Calculated properties

Calculations on a neutral boron interstitial defect in Hf-Cu-Ga compound Hf4CuGa (#124) (24-site supercell) with HSE12s yield a density of states within about 0.4 eV of the Fermi level of 0.753 states/eV per atom.
With r2SCAN+SOC, we obtain for Hf substituting for Ta in ScTaRuIr (F-43m) (1 in 8) a density of states within about 0.4 eV of the Fermi level of 0.756 states/eV per atom.
Calculations on substitutional nitrogen on the sulfur site (site 2 of 4) in tantalum niobium tungsten sulfide (TaNbW2S8) (#187) (substituted fraction x = 1/24) with rVV10 yield a density of states within about 0.4 eV of the Fermi level of 0.414 states/eV per atom.
Calculations on a neutral Sn-on-Ni antisite (next to 4 Cu, 4 Ni and 4 Sn) in Ni3Cu3Sn2 (Pmmm) (32-atom cell) with DFT-HSE06 yield a density of states within about 0.4 eV of the Fermi level of 0.310 states/eV per atom.